First-principles data

According to hybrid DFT (HSE06), interstitial N in C (Fd-3m) (charge +1) (remark: from a small supercell, whose images affect the defect strongly) has a smallest eigenvalue of the on-site force-constant matrix of N of 9.3 eV/Å², an intermediate principal value of the onsite force-constant tensor Φ_ii of the nitrogen atom of 66.5 eV/Å² and a N self-force constant along the stiffest principal axis of 112 eV/Å².